Simulation summary

compound & case & theory & calculated E$_{gap}$ [eV] \\
\hline
Ni$_2$LiSi & (110)-oriented film, ~10 Å thick & HSE06 & 0.00 \\